HSE06 ΔSCF on r²SCAN geometries predicts that a Zn atom (neighbours O at 1.89, 1.90 and 1.99 Å; nearest metal In at 3.30 Å; 2.07 Å from the defect) at an O vacancy (charge +2; the missing O was bonded to 1 Ga and 2 Zn; nearest metals Zn at 2.1 Å, Zn at 3.1 Å, Zn at 3.3 Å, Zn at 3.4 Å and In at 3.4 Å) in low-density a-InGaZnO4 (ρ = 5.24 g/cm³) (remark: not checked against measurements; a learned potential made the glass; includes a lasting rearrangement of the glass; without the cell's charged background, about 0.2 eV higher per unit of positive charge) has a core-level Zn 2p binding-energy shift (relative to its element's mean in the defect-free film) of 1.35 eV. PBEsol + dilute-defect thermodynamics gives an aluminum interstitial (Al_i) in Al3Ti [I4/mmm, #139] (D0_22 structure) (remark: not checked against measurements; a host atom left its site as it relaxed) an effective formation energy at low temperature (stoichiometric crystal) of 2.39 eV. HSE06 predicts that V_O near the a-SiO2/β-Ga2O3(-201) interface (1.0 Å into the β-Ga2O3 from interface 1, total charge 0, reaction: the O vacancy + H2 → 2 H on its cations) (remark: one path at one site in one model; a lower spin state wasn't relaxed; not checked against measurements) has a reaction energy (final less initial state) of -3.79 eV. r²SCAN + Landauer transport predicts that the asymmetric 27.8° grain boundary (2 -8 7)/(-10 4 1) (Σ13) in fcc Rh (remark: this method missed its lab check) has a specific resistance of 0.373 fΩ m², a mean electron reflection probability (incident from the (2 -8 7) grain) of 45.8 %, a mean electron reflection probability (incident from the (-10 4 1) grain) of 47.1 % and a Landauer conductance per area of 1.246 ×10¹⁵ S/m². r²SCAN on r²SCAN+rVV10 geometries predicts that one HCl molecule in porous organosilicate glass (SiCOH) with two methyl groups to three Si (modelled as Si27C18O45H54) (at one cell's lowest site, centred 3.08 Å from the nearest atom of the undisturbed glass, closest contact H to O 1.89 Å) (remark: not checked against measurements; the glass is a bond-switching model) has a solution energy (from the free gas, negative if bound) of -0.25 eV. HSE06 ΔSCF on r²SCAN+rVV10 geometries predicts that an O atom (in C6H19HfInN3O2; bonded to Hf and In; accepting an H bond from O) of the adsorbed product of the step In-O-H* + Hf(NMe2)4 → In-O-Hf(NMe2)3* + HNMe2 (earlier: InMe3 binds at O-H and loses Me as CH4, then H2O replaces the grafted group's Me with OH, releasing CH4 (twice)) on α-cristobalite SiO2(101) with 4.9 single silanols per nm² (coverage 0.61 per nm²) (remark: not checked against measurements; the product may have lower forms) has a core-level O 1s binding-energy shift (relative to O bonded to 2 H in gaseous H2O) of -3.86 eV. r²SCAN+rVV10 gives the reaction [C4H9S]* + TaCl5 → Cl* + [C4H9S]TaCl4* at a full inhibitor layer of butanethiol (bound by BuSH → C4H9S* + ½ H2; 5.9 per nm²), less one molecule per cell, on bare (110) face of molybdenum (cell footprint 1.54 nm²) a reacting Ta-S distance at the transition state of 2.47 Å, a reacting Ta-Cl distance at the transition state of 2.91 Å, a reacting Cl-Mo distance at the transition state of 3.41 Å and a reacting S-Mo distance at the transition state of 3.71 Å. RPBE on r²SCAN geometries predicts that an Ni atom inserted into amorphous Ni50Zr50 (inserted into the largest voids, then relaxed, average over sites) (remark: not checked against measurements; a learned potential made the glass) has a solution energy (against bulk Ni) of -0.43 eV.